Computed values

Al4 As6 Ga3 In1 N2 (Cm), on the lattice of InGa3Al4N2P6 / DFT-r2SCAN / electronic density of states near the Fermi level (within about 0.4 eV): 0.063 states/eV per atom
Si2 Sn1 (Pmna), +1% uniaxial strain along [010] / DFT-PBEsol / electronic density of states near the Fermi level (within about 0.4 eV): 0.156 states/eV per atom / strain-induced change in total energy: 0.662 meV per atom / uniaxial stress (tension positive): 0.789 GPa
S4 Se6 V5 (P3m1), -1.2% uniaxial strain along [1-100] / r2SCAN+D3(BJ) / electronic density of states near the Fermi level (within about 0.4 eV): 0.629 states/eV per atom / strain-induced change in total energy: 1.269 meV per atom / uniaxial stress (tension positive): -1.880 GPa
HfZr2Co9 (R-3m), +1% biaxial strain in the (0001) plane / DFT-r2SCAN / electronic density of states near the Fermi level (within about 0.4 eV): 1.425 states/eV per atom / strain-induced change in total energy: 3.526 meV per atom / mean in-plane stress σ_∥ (positive = tensile): 4.172 GPa
Hf2 S8 Ta1 W1 (P3m1) / DFT-HSE06 / electronic density of states near the Fermi level (within about 0.4 eV): 0.239 states/eV per atom
SrCa3Hf4Sb8 (R-3m), at 6 GPa / LAK / electronic density of states near the Fermi level (within about 0.4 eV): 0.194 states/eV per atom
Cd3 Ga1 In4 Zr8 (I4/mmm), -1.5% uniaxial strain along [001], other dimensions held / DFT-PBEsol / electronic density of states near the Fermi level (within about 0.4 eV): 0.715 states/eV per atom / strain-induced change in total energy: 2.369 meV per atom / uniaxial stress (tension positive): -2.317 GPa
Ta7Pd6 (R-3m) / DFT-PBEsol / electronic density of states near the Fermi level (within about 0.4 eV): 0.877 states/eV per atom